Relaxed structures from a DFT study of the gas-phase oxidative addition CoH(PF3)3 + H2 → CoH3(PF3)3

They can include metastable forms and fragments. Learned potentials proposed many of the starting structures.

A free molecule (1 Co, 9 F, 3 H and 3 P atoms, singlet), relaxed in ωB97X-D3(BJ):
16
pbc="F F F"
Co 0.38 0.419 0.116
F -0.749 -0.997 2.648
P -1.011 0.135 1.609
F -2.505 -0.194 1.289
F -1.252 1.308 2.6
F -2.15 1.367 -1.433
P -0.718 0.769 -1.591
F -1.062 -0.375 -2.598
F -0.149 1.795 -2.611
F 2.708 -1.608 0.378
P 1.263 -1.42 -0.162
F 0.637 -2.728 0.42
F 1.497 -1.911 -1.623
H 1.588 0.892 -0.557
H 1.266 0.68 1.25
H 0.256 1.868 0.265

An intermediate (1 Co, 9 F, 3 H and 3 P atoms, singlet), relaxed in ωB97X-D3(BJ):
16
pbc="F F F"
Co 0.033 -0.517 0.102
F 1.041 0.092 -2.821
P 1.148 0.496 -1.317
F 2.704 0.522 -1.207
F 0.9 2.026 -1.472
F -0.413 1.258 2.576
P 0.657 0.444 1.781
F 1.767 1.552 1.732
F 1.232 -0.373 2.984
F -2.806 0.657 0.247
P -1.834 -0.194 -0.632
F -2.793 -1.402 -0.893
F -2.07 0.558 -1.989
H -0.858 -1.061 1.169
H 0.944 -1.953 0.158
H 0.348 -2.106 -0.419

An intermediate (1 Co, 9 F, 3 H and 3 P atoms, singlet), relaxed in ωB97X-V:
16
pbc="F F F"
Co 0.044 -0.525 0.094
F 1.058 0.052 -2.838
P 1.176 0.471 -1.342
F 2.731 0.466 -1.232
F 0.963 2.003 -1.514
F -0.444 1.231 2.597
P 0.64 0.449 1.789
F 1.731 1.574 1.756
F 1.227 -0.376 2.979
F -2.828 0.616 0.295
P -1.844 -0.188 -0.613
F -2.781 -1.404 -0.904
F -2.098 0.597 -1.946
H -0.821 -1.114 1.144
H 0.933 -1.846 0.169
H 0.313 -2.005 -0.433
